Simulation summary

Compound  Case  Method  Remark  Result
adsorbate-free Rh(111)  surface Rh atom (bonded to 9 Rh, and to Al of the adsorbate; level with the adsorbate-free surface's top heavy atom; one of 3 alike) beside the adsorbed product of the step AlMe2* → AlMe* + Me* (earlier: AlMe3 monomer dissociates at its bond to Me), surface coverage 1.01 nm⁻²  r2SCAN on r2SCAN+rVV10 geometries  the product may have lower forms  ground-state QTAIM charge of Rh -0.46 e; atoms-in-molecules (AIM) charge on Rh with the core vacancy present and its charge counted -0.49 e; initial-state Rh 3d5/2 CLS range over like atoms (max − min) 0.07 eV
a-C:H (36% H) containing one added Rh atom  q = -1, ensemble mean over amorphous models, lowest-energy site in each  DFT-r2SCAN  the glass is a bond-switching model  Rh Bader charge 0.14 e; total spin magnetic moment 0.0 μ_B